DFT results

Task: estimate the optB88-vdW result for graphite (C) (space group P6_3/mmc) (-2.4% equibiaxial strain in (0001)).
Answer: ΔE vs. the undeformed cell 41.30 meV atom⁻¹ and mean in-plane stress (negative in compression) -33.85 GPa

Task: estimate the SevenNet-l3i5 (machine-learned potential) result for CrMnBi2 (space group Pnnm).
Answer: bulk elastic modulus 48 GPa